DFT results

GGA-PBEsol gives substitutional Au on the Cu site in RaCuB2O5 in C2, No. 5 (on 1 of 6 sublattice sites) (remark: doubtful: the cell isn't fully relaxed) a net spin moment of the cell of 6 μB and a largest spin moment on one atom of 0.597 μB.
GGA-PBEsol gives substitutional Ge on the Si site in Sc3MnAl3Si2 in P31m, No. 157 (on 1 of 6 sublattice sites) (remark: not the ground state) a substitution energy of -0.09 eV.
HISS predicts that Ni6ZnAl8 in R-3, No. 148 (remark: doubtful) has a density of states within about 0.4 eV of the Fermi level of 0.250 states/eV per atom.
SevenNet-0 (machine-learned potential) predicts that CaTlInPbBr6 in R3, No. 146 has an elastic constant C44 of 5.33 GPa, a highest zone-centre vibration of the computed cell of 161.0 cm⁻¹, an energy of mixing from CaIn2PbBr6 and CaTl2PbBr6 in the R3 structure of -0.647 meV/atom, a Poisson's ratio (Hill average) of 0.397, a longitudinal speed of sound in a polycrystal of 2.340 km/s and a transverse speed of sound in a polycrystal of 0.969 km/s.
GGA-PBEsol predicts that MnPdS2 in R-3m, No. 166 has a lattice constant a of 3.111 Å, a lattice constant c of 21.76 Å, a density of 6.159 g/cm³, a mean distance to the nearest neighbour of 2.258 Å and a shortest distance between two atoms of 2.257 Å.
PET-MAD-S 1.6 (machine-learned potential) gives the (001) surface of RuAsTe in P21/c (11.7 Å film) a surface energy of 1.05 J/m².
HSEsol gives the (100) facet of RbO2F2 in C2/m, No. 12 (thickness t = 13.3 Å) (remark: doubtful: it includes the strain energy of another functional's geometry) a surface energy of -0.12 J/m².
BLYP gives neutral antisite Ga on the Te sublattice in a sheet of HgGaTeI (supercell size: 36 atoms) (remark: doubtful) a work function of 4.81 eV.
PET-OMat-S (machine-learned potential) predicts that the (001) facet of FeNb2O6 (iron(II) niobate) in C2/m, No. 12 (thickness t = 6.0 Å) has a surface energy of 0.74 J/m².
r²SCAN gives La2YIrO7 in Ama2, No. 40 (remark: doubtful: the cell and its end members may not have kept one structure) an energy of mixing from La3IrO7 and Y3IrO7 in the Cmcm structure of -8.745 meV/atom.
GGA-PBEsol predicts that Ti2TaMo2 in R-3m, No. 166 (remark: without LO-TO splitting) has a highest zone-center phonon frequency of 255 cm⁻¹.
HSE gives a neutral B vacancy (site 1 of 3) in Ti2B3 in Cmcm, No. 63 (supercell size: 50 atoms) a density of states within about 0.4 eV of the Fermi level of 0.250 states/eV per atom.